Within r²SCAN+rVV10, 2H-MoSe2 (space group P63/mmc) with W replacing 4.17% of the Mo atoms (6.7×10²⁰ cm⁻³) (bulk layered solid, neutral supercell doping, frozen undoped r2SCAN+rVV10 lattice, site point group -6m2) (remark: not checked against measurements) is found to have a mean nearest-neighbor distance of W of 2.529 Å, a displacement of W from the lattice site of 0.00 Å and a mean nearest-neighbor distance of the replaced atom in the undoped host of 2.530 Å.